Calculated properties

Task: estimate the B3LYP-D4/C-PCM result for the second intermediate in the aqueous cleavage of the Si-O bond of SiF3-OSi(OH)3 (a cluster model of SiO2) by water (helped by H2SO4) (3 further explicit waters, etchant at 1 mol/L, its parts already together, associative path; at this point: adduct).
Answer: Si–O(leaving group) distance 1.650 Å

Task: estimate the r2SCAN+rVV10 result for planar-constrained hexagonal h-GaN with 4.17% of the cations replaced by Zn and 2.08% by Nb (stress-free, Ga₄₅Zn₂NbN₄₈ SQS supercell, one configuration).
Answer: effective coordination number of nitrogen 3.5 and mean N bond length 1.939 Å

Q: What does HSE06 give for an O vacancy in a stack of monoclinic HfO2(010) between TiN(001) electrodes with 7.5 more O per nm² (2.1 Å from the electrode's outer plane at interface 2, at a site bonded to 2 Hf + 1 Ti, 9.4×10¹³ per cm²) (remark: one site in one model)?
A: The number of electrons donated to the metal gate by the defect, Bader partitioning is 1.03.

Q: What does a mean-field microkinetic model on RPBE//rev-vdW-DF2 (worse than guessing on published processes) give for thermal ALD of Ni2Si on Ni-terminated δ-Ni2Si(100) (axes b < a < c) from Ni(CH2CHCH2)Cp, then SiH2Cl2 (doses: 10 Pa for 2 s then 100 Pa for 10 s, with 5 s purges) (remark: this model missed its lab check; growth from the precursor alone may be false; the precursor already loosens a ligand as it lands; the model has no sink for the precursor's carbon, so any that stays limits growth; some by-products' volatility is assumed; self-limited growth, off the film's composition)?
A: The net Ni growth per cycle at 400 °C is 1.7 atoms/nm² and the net Si growth per cycle at 400 °C is 1.7 atoms/nm².

Task: estimate the CCSD(T)//ωB97X-D3(BJ) result for the gas-phase oxidative addition Ir(acac) + HCl → IrH(acac)Cl (acac: acetylacetonate) (remark: the same calculation in ωB97M-V missed its lab check on transition metals' reaction enthalpies).
Answer: ΔH_rxn at 298 K -267.3 kJ/mol

Q: What does RPBE + dilute-defect thermodynamics give for a Si vacancy defect in hexagonal Ti₅Si₃ (pentatitanium trisilicide) (P6₃/mcm, No. 193) (remark: the same calculation in r2SCAN missed its lab check on diffusion in compounds)?
A: The effective defect formation energy E_f,eff from the local Arrhenius slope of concentration at 300 °C, stoichiometric compound is 1.98 eV, the apparent activation energy of defect formation at 300 °C for a 0.2 at.% Si excess is 3.45 eV and the apparent activation energy of defect formation at 300 °C for a 0.2 at.% Ti excess is 1.07 eV.

Q: What does HSE06 on r2SCAN+rVV10 geometries give for monoclinic (P21/c) Hf0.5Zr0.5O2 with Y on 6.25% of the cation sites, Ga on 6.25% of the cation sites and compensating vacancies on 3.12% of the O sites (stress-free, one quasi-random Hf14Zr14Y2Ga2O62 cell) (remark: not checked against measurements)?
A: The computed bandgap energy (counting any defect levels) is 5.5 eV.

Task: estimate the r2SCAN result for an In atom (neighbours O at 2.08, 2.14, 2.21 and 2.29 Å; nearest metal Zn at 2.81 Å; 1.78 Å from the defect) with the most spin in its sphere at an O vacancy (charge +1; the missing O was bonded to 1 In, 1 Ga and 1 Zn; nearest metals In at 1.8 Å, Ga at 2.2 Å, Zn at 2.2 Å, Zn at 2.8 Å and Ga at 3.0 Å) in amorphous InGaZnO₄ cooled from the melt at 3 K/ps (remark: not checked against measurements; a learned potential made the glass; it may ionize in a larger cell; this method's Ga and In couplings were 30 to 70% too small in two measured radicals; the isotropic part lacks core polarization; this form is never the stable one in HSE06).
Answer: Fermi contact term for ¹¹⁵In 2983 MHz, smallest-magnitude eigenvalue of the In-115 hyperfine matrix 2936 MHz, ¹¹⁵In A-tensor principal value (middle by absolute value) 2940 MHz and principal hyperfine parameter Aii of ¹¹⁵In (largest in magnitude) 3072 MHz

Q: What does rev-vdW-DF2 give for hydrogen adatom layer on the NiSi(111) surface exposing both nickel and silicon (slab area 1.16 × 10⁻¹⁴ cm² per cell)?
A: The work function at a coverage of 7.8 per nm² is 4.88 eV, the mean net charge per adsorbate from Bader analysis, coverage 7.8 per nm² is -0.58 e, the work function at a coverage of 13.0 per nm² is 4.95 eV, the mean net charge per adsorbate from Bader analysis, coverage 13.0 per nm² is -0.48 e, the work function at a coverage of 15.5 per nm² is 4.80 eV and the mean net charge per adsorbate from Bader analysis, coverage 15.5 per nm² is -0.48 e.

Task: estimate the r2SCAN with spin–orbit coupling result for tetragonal Ba₃Ir₄Ge₁₆ (I4/mmm, No. 139) (r²SCAN geometry).
Answer: (ρ₀λ)_a, constant mean free path 27.0 ×10⁻¹⁶ Ω m², resistivity–mean free path product for transport along c, constant-λ approximation 47.2 ×10⁻¹⁶ Ω m² and resistivity-mean free path product ρλ in the constant-λ approximation (from the orientationally averaged conductivity) 31.5 ×10⁻¹⁶ Ω m²

Task: estimate the binary-encounter-Bethe (BEB) theory on Hartree-Fock orbitals with an ωB97M-V threshold result for gaseous FeF2(CO)2 (name: dicarbonyldifluoroiron) (remark: not checked against measurements; Hartree-Fock's electronic state may differ from DFT's).
Answer: kiz (Maxwellian, Te = 2 eV) 4.3e-17 m³/s, kiz (Maxwellian, Te = 3 eV) 5e-16 m³/s, kiz (Maxwellian, Te = 5 eV) 5e-15 m³/s and kiz (Maxwellian, Te = 10 eV) 3.9e-14 m³/s

Task: estimate the r2SCAN+rVV10 result for the band of the O-H stretch of OH bonded to Hf (one mode per cell) at the reacting site before the step O-H* + MoO2Cl2 → O-MoO2Cl* + HCl on (1̄11) facet of monoclinic HfO₂ hydroxylated to 2.3 terminal and 2.3 bridging OH sites per nm² (computational cell 1.3 nm² in area) (remark: not checked against measurements).
Answer: integrated IR absorption intensity per cell, polarised along the surface normal 13 km/mol

Task: estimate the HSE06 on r2SCAN geometries result for an O atom (bonded to 2 In and 1 Ga; 2.58 Å from the defect) at interstitial H (charge +1; as a hydroxyl; nearest metals Ga at 2.4 Å, Ga at 2.5 Å, In at 2.5 Å, In at 2.6 Å and Ga at 3.1 Å) in amorphous In-Ga oxide (In:Ga = 1:1) (remark: such values missed their lab check; a learned potential made the glass).
Answer: NQCC C_Q for ¹⁷O 5.32 MHz

Task: estimate the transition-state theory on rev-vdW-DF2//r2SCAN+rVV10 result for the reaction Si-H* + Ru(cymene)(chd) → Si-Ru(cymene)(chd·H)* (Ru(cymene)(chd) = (1,3-cyclohexadiene)(p-cymene)ruthenium) on Si(100)-(2×1):H with one H per dimer atom (10 Pa gas pressure, 1.18 nm² cell) (remark: this method missed its lab check on sticking probabilities; a lower path may exist; the path runs on past a lower product; the saddle covers only part of the step; with estimated vibrations).
Answer: log10 of the backward rate constant (s⁻¹) at 250 °C 0.0

Q: What does PBEsol give for AlB2-type vanadium diboride (P6/mmm, No. 191) (r²SCAN geometry)?
A: The (ρ₀λ)_a, constant mean free path is 7.66 ×10⁻¹⁶ Ω m², the resistivity–mean free path product for transport along c, constant-λ approximation is 6.25 ×10⁻¹⁶ Ω m² and the resistivity-mean free path product ρλ in the constant-λ approximation (from the orientationally averaged conductivity) is 7.12 ×10⁻¹⁶ Ω m².

Q: What does CCSD(T)//ωB97X-D3(BJ) give for gas-phase VCl₃(SH) fragmenting into VCl₂(SH) and atomic chlorine (remark: not checked against measurements; some of this molecule's thresholds have a large triples correction)?
A: The BDE at 0 K is 3.39 eV.

Task: estimate the ωB97M-V/C-PCM//B3LYP-D4 result for the aqueous cleavage of the Si-O bond of Si(CH3)3-OSi(OH)3 (a cluster model of a silylated oxide or low-k film) by NH3 (1 M etchant, +3 explicit H2O, direct reaction, no adduct formed) (remark: this method missed its lab check).
Answer: Δ‡G at 25 °C (greatest increase from the reactants or any preceding local minimum) 124.1 kJ/mol and log10 of the Eyring rate constant per bond (s⁻¹) at 25 °C and 1 M etchant -9.0

Task: estimate the r2SCAN result for Cl substituting for Al at the Σ5 (310)[001] symmetric tilt grain boundary in CsCl-type NiAl (substituting on the most open Al site, one solute atom per 0.78 nm²) (remark: not checked against measurements).
Answer: ΔE_seg from a substitutional site in bulk NiAl (negative = attractive) -1.30 eV

Q: What does RPBE give for substitutional Cr on the Ni site at the 1/2⟨110⟩ edge dislocation in cubic Ni (nickel) (Fm3̄m, No. 225) (Burgers vector b = 1/2⟨110⟩, ξ = ⟨112⟩, glide on (111), linear defect density of 1 per 8.7 Å) (remark: the guest's moment changes sign between sites or methods)?
A: The Hirshfeld magnetic moment of Cr at the dislocation core is 2.38 Bohr magnetons.

Q: What does r2SCAN give for a pair made of a substitutional Ge impurity at the Zr site and a substitutional Cl impurity at the O site in baddeleyite (zirconia) (q = +1, 3-fold coordinated O site, host O–Zr bond lengths 2.05–2.16 Å) (remark: such values missed their lab check, which had only other elements)?
A: The Zr 3d XPS binding energy shift from the pristine host (initial-state approximation, one atom 3.2 Å away from the defect center) is 0.19 eV, the Zr 3d XPS binding energy shift from the pristine host (initial-state approximation, one atom 3.3 Å away from the defect center) is 0.08 eV and the Zr 3d XPS binding energy shift from the pristine host (initial-state approximation, one atom 3.5 Å away from the defect center) is 0.23 eV.

Q: What does rev-vdW-DF2 with HSE06 band edges give for interstitial Zn in cubic BAs (F-43m) (with the pure elements as reservoirs) (remark: a lower state may be missing; not checked against measurements)?
A: The defect formation energy at mid-gap is 5.72 eV and the lowest-formation-energy charge state at midgap is 2 e.

Task: estimate the r2SCAN result for a Ga atom (bonded to 5 O; to 4 O without the defect; 3.91 Å from the defect) at interstitial H (charge -1; as a hydroxyl; nearest metals In at 2.5 Å, In at 2.6 Å, In at 2.6 Å, Ga at 2.9 Å and In at 3.0 Å) in amorphous 1:2:1 indium-gallium-zinc oxide (remark: such values missed their lab check; a learned potential made the glass; it may ionize in a larger cell; metals trap two of the electrons, and in HSE06 such forms are almost never as stable as charge +1; includes a lasting rearrangement of the glass).
Answer: C_Q(⁷¹Ga) 13.2 MHz and ηQ 0.51

Q: What does r2SCAN+rVV10 give for the reaction OH* + iPrOH → OiPr* + H2O (iPrOH = isopropanol) on a-SiO₂ with a surface OH coverage of 4.1 per nm² (1.45 nm² of surface per supercell) (remark: not checked against measurements; one patch of a glass that a learned potential made; the slab has a lower form)?
A: The reaction energy including product desorption, relative to the separated reactants is -0.15 eV.

Q: What does RPBE on r2SCAN geometries give for Ni migration by the vacancy mechanism in TiC (Fm-3m) (on C's site, paired with a vacancy of C) (remark: not checked against measurements; activation energies built on it missed their lab check)?
A: The activation energy for migration in three dimensions is 2.06 eV and the E_saddle,max (solute hops) − E_min (solute–vacancy pair) is 0.26 eV.